DFT results

tetragonal TlLa5Te8 [I-4, No. 82] by DFT (r2SCAN) → mean electron mass 0.91 m_e
wurtzite-derived MgGeN2 by DFT (r2SCAN) → mean electron mass 0.27 m_e
monoclinic NaTlBi2S4 [C2/m, No. 12] by r2SCAN+rVV10 → mean electron mass 0.25 m_e
cubic YCr2Ga [Fm-3m, No. 225] by r2SCAN+rVV10 → mean electron mass 0.45 m_e
TlIn5S8 [Cm] by DFT (r2SCAN) → mean electron mass 0.59 m_e
GaSeCl [Pnnm] by r2SCAN+D4 → mean electron mass 0.33 m_e
tetragonal RbHg2PBr2 [P-4m2, No. 115] by r2SCAN+rVV10 → mean electron mass 0.21 m_e
monoclinic MgZnSi2O6 [C2/c, No. 15] by DFT (r2SCAN) → mean electron mass 0.48 m_e